DFT results

compound & space group & theory & result \\
\hline
RbCuAm2S4 & No. 63 & r2SCAN meta-GGA & electrons per atom (filled shells, Rb 4p) 6.0; band centre from the Fermi level (filled shells, Rb 4p) -10.92 eV; electrons per atom (filled shells, Cu 3d) 9.6; band centre from the Fermi level (filled shells, Cu 3d) -2.39 eV; electrons per atom (filled shells, Am 6d) 2.0; electrons per atom (filled shells, Am 5f) 6.5 \\
CoIn2IO8 & No. 65 & r2SCAN meta-GGA & electrons per atom (filled shells, I 5p) 1.4; band centre from the valence band top (filled shells, I 5p) -6.91 eV; electrons per atom (filled shells, O 2p) 4.9; band centre from the valence band top (filled shells, O 2p) -2.87 eV \\
C18H10Cl8CuF4N2S2 & No. 2 & r2SCAN+rVV10 & electrons per atom (filled shells, C 2p) 2.6; band centre from the valence band top (filled shells, C 2p) -5.89 eV; electrons per atom (filled shells, S 3p) 3.9; band centre from the valence band top (filled shells, S 3p) -3.31 eV; electrons per atom (filled shells, Cl 3p) 5.2; band centre from the valence band top (filled shells, Cl 3p) -2.97 eV \\
Ge3As2Te6 & R3m & r2SCAN+rVV10 & electrons per atom (filled shells, Ge 4s) 1.8; band centre from the Fermi level (filled shells, Ge 4s) -7.78 eV; electrons per atom (filled shells, Ge 4p) 2.3; band centre from the Fermi level (filled shells, Ge 4p) -4.03 eV; electrons per atom (filled shells, As 4s) 1.9; band centre from the Fermi level (filled shells, As 4s) -11.12 eV \\
Ba2NiCuN & P4/mmm & r2SCAN meta-GGA & electrons per atom (filled shells, N 2p) 4.4; band centre from the Fermi level (filled shells, N 2p) -3.87 eV \\
SnReF6 & No. 225 & r2SCAN meta-GGA & electrons per atom (filled shells, F 2p) 5.6; band centre from the valence band top (filled shells, F 2p) -5.15 eV \\
Cm2PN4 & Pnma & r2SCAN meta-GGA & electrons per atom (filled shells, N 2p) 4.1; band centre from the Fermi level (filled shells, N 2p) -2.96 eV \\
La2Pd2Si3 & No. 63 & r2SCAN meta-GGA & electrons per atom (filled shells, Si 3p) 2.8; band centre from the Fermi level (filled shells, Si 3p) -2.97 eV \\
Y3InO6 & No. 36 & r2SCAN meta-GGA & electrons per atom (filled shells, O 2p) 4.9; band centre from the valence band top (filled shells, O 2p) -1.53 eV \\
BaTa2Se6 & P-31m & r2SCAN+rVV10 & electrons per atom (filled shells, Ba 5p) 6.0; band centre from the valence band top (filled shells, Ba 5p) -12.89 eV; electrons per atom (filled shells, Ta 5d) 3.5; electrons per atom (filled shells, Se 4p) 4.6; band centre from the valence band top (filled shells, Se 4p) -2.20 eV \\
ordered PtIn0.5Al0.5 & No. 47 & r2SCAN meta-GGA & electrons per atom (filled shells, Pt 5d) 9.1; band centre from the Fermi level (filled shells, Pt 5d) -4.11 eV; electrons per atom (filled shells, In 5s) 1.0; band centre from the Fermi level (filled shells, In 5s) -7.16 eV; electrons per atom (filled shells, In 5p) 2.2; band centre from the Fermi level (filled shells, In 5p) -4.68 eV \\
HfFeGe & Pnma & r2SCAN meta-GGA & electrons per atom (filled shells, Hf 5d) 3.2; band centre from the Fermi level (filled shells, Hf 5d) -2.74 eV; electrons per atom (filled shells, Fe 3d) 6.8; band centre from the Fermi level (filled shells, Fe 3d) -2.68 eV; electrons per atom (filled shells, Ge 4s) 1.3; band centre from the Fermi level (filled shells, Ge 4s) -9.82 eV \\